DFT results

a Ge vacancy near the interface of SiO2 on Si0.75Ge0.25(110) strained to Si, 6.5 Å into the Si0.75Ge0.25 from interface 2, at a site bonded to 1 Ge + 3 Si
functional: HISS
remark: one site in one model; shallow levels aren't counted; includes a wider rearrangement of the stack
charge state with minimum formation energy at the Si0.75Ge0.25 VBM: 0.00 e
q(EF = E_CBM), Si0.75Ge0.25: -2 e